First-principles data

ZnMnSi₂O₆ (C2/c), neutral vacant Mn site, Mn-rich; r2SCAN+U; formation energy E_f: 4.5 eV
In₂SeS₂ (I4₁md), neutral vacant S site; r2SCAN; change in net magnetic moment per vacancy: 0.00 μB